Calculated properties

compound	symmetry	case	functional	remark	lowest plasmon energy (best-conducting or mean polarization) [eV]
D022 titanium trialuminide	-	-	r2SCAN, for the best-conducting or the mean polarisation	-	16.69
Os$_2$RaB$_2$	I4/mmm	-	r2SCAN+rVV10, for the best-conducting or the mean polarisation	above a zero of ε1 at 1.20 eV that is too damped to count	7.78
ZnPd$_3$Sb$_8$	R$\bar{3}$	-	r2SCAN, for the best-conducting or the mean polarisation	-	16.01
CaCu5-type Cu$_5$Y	P6/mmm	-	r2SCAN, for the best-conducting or the mean polarisation	above a zero of ε1 at 3.94 eV that is too damped to count	12.47
Sc$_2$GeSi$_2$	Pmmn	-	r2SCAN, for the best-conducting or the mean polarisation	-	16.60
PtMg$_2$P	P6$_3$/mmc	wavelength: 633, thickness: 10	PBEsol, for the best-conducting or the mean polarisation	-	18.17
Zr2InC MAX phase	P63/mmc	-	r2SCAN, for the best-conducting or the mean polarisation	-	15.54
CaAlSi	I41md	-	r2SCAN, for the best-conducting or the mean polarisation	above a zero of ε1 at 1.00 eV that is too damped to count	14.09
NiYSi	I4$_1$md	-	r2SCAN, for the best-conducting or the mean polarisation	above a zero of ε1 at 2.97 eV that is too damped to count	15.37
Y$_6$B$_7$F$_6$	Amm2	-	r2SCAN+rVV10, for the best-conducting or the mean polarisation	-	1.97
Cd$_5$Hg$_6$Sr$_3$Te$_2$	R$\bar{3}$m	wavelength: 633, thickness: 10	r2SCAN+rVV10, for the best-conducting or the mean polarisation	-	9.46
Mg$_7$Sr$_2$P	P$\bar{3}$	wavelength: 850, thickness: 10	r2SCAN, for the best-conducting or the mean polarisation	above a zero of ε1 at 0.54 eV that is too damped to count	10.74
Th$_2$SiP	R$\bar{3}$m	wavelength: 633, thickness: 10	PBEsol, for the best-conducting or the mean polarisation	above a zero of ε1 at 0.87 eV that is too damped to count	14.96
BiBaPo$_8$	R$\bar{3}$m	-	r2SCAN+rVV10, for the best-conducting or the mean polarisation	-	12.66
TlCaNa$_2$	P4mm	-	r2SCAN+rVV10, for the best-conducting or the mean polarisation	-	8.86
Sr4NiPd	Pmc21	wavelength: 633, thickness: 10	PBEsol, for the best-conducting or the mean polarisation	-	6.84
InZr2NS2	R-3m	-	r2SCAN+rVV10, for the best-conducting or the mean polarisation	above a zero of ε1 at 3.21 eV that is too damped to count	18.32
In$_3$Sr	Pm$\bar{3}$m	-	r2SCAN, for the best-conducting or the mean polarisation	-	11.41
AlZrPt$_2$	P6$_3$/mmc	-	r2SCAN, for the best-conducting or the mean polarisation	above a zero of ε1 at 1.12 eV that is too damped to count	14.01
GaInLi	Pnma	-	r2SCAN, for the best-conducting or the mean polarisation	above a zero of ε1 at 1.07 eV that is too damped to count	12.22
LiY2Si2	P4/mbm	-	r2SCAN, for the best-conducting or the mean polarisation	above a zero of ε1 at 0.99 eV that is too damped to count	14.59
YBrF	P4/nmm	-	r2SCAN+rVV10, for the best-conducting or the mean polarisation	-	2.76
PbTl$_2$Ca	P4mm	-	r2SCAN, for the best-conducting or the mean polarisation	-	11.24
InCu$_4$Mg	F$\bar{4}$3m	-	r2SCAN, for the best-conducting or the mean polarisation	above a zero of ε1 at 1.69 eV that is too damped to count	12.28